- Li2WO4 [R-3]: r2SCAN E_coh 5.62 eV/atom
- cubic SrTiO3 [Pm-3m], on the r2SCAN structure: AFQMC E_coh 6.34 eV/atom
- Nowotny–Juza LiCdP: r2SCAN E_coh 2.58 eV/atom
- cubic perovskite BaIrO3: r2SCAN E_coh 5.22 eV/atom
- L21 Co2FeGa: r2SCAN E_coh 4.49 eV/atom
- α-MnSO4: r2SCAN+rVV10 E_coh 4.76 eV/atom
- Ti2SnC MAX phase [P63/mmc]: r2SCAN E_coh 5.86 eV/atom
- NaBa2Cu3S5 [C2/m]: r2SCAN E_coh 4.07 eV/atom
- Ti5Ge3 [P6_3/mcm]: r2SCAN E_coh 5.12 eV/atom
- TiMn2 [P6_3/mmc]: r2SCAN+rVV10 E_coh 4.09 eV/atom
- RbBO2 [R-3c], on the r2SCAN structure: diffusion Monte Carlo E_coh 5.61 eV/atom
- RbSn2Br5 [I4/mcm]: r2SCAN+rVV10 E_coh 3.06 eV/atom
- mixed-valence perovskite CsAuCl3: r2SCAN E_coh 2.87 eV/atom
- 1:2 ordered perovskite Ba3MgNb2O9: r2SCAN E_coh 6.30 eV/atom
- delta-TaN [Fm-3m], on the r2SCAN structure: RPA E_coh 7.37 eV/atom; vs experiment: TaN (hexagonal, P-62m): cohesive energy 7.8 eV per atom (atomization enthalpy at 298 K, thermochemical cycle)
- MnNb2O6 [Pbcn]: r2SCAN+rVV10 E_coh 6.59 eV/atom
- Pd2Ga [Pnma]: r2SCAN+rVV10 E_coh 4.63 eV/atom
- chalcopyrite CdSiAs2 [I-42d]: r2SCAN E_coh 3.07 eV/atom
- Ba2ZnV2O8 [P2_1/c]: r2SCAN E_coh 5.73 eV/atom
- Re2P [Pnma]: r2SCAN E_coh 6.36 eV/atom
- Fe2B2O5 [P-1]: r2SCAN+rVV10 E_coh 6.10 eV/atom
- TlBiTe2 [R-3m]: r2SCAN E_coh 2.58 eV/atom
- rutile-type MnF2: r2SCAN+rVV10 E_coh 4.65 eV/atom; vs experiment: cohesive energy 4.44 eV per atom (heats of formation)
- AlB2-type YSi2: r2SCAN+rVV10 E_coh 5.24 eV/atom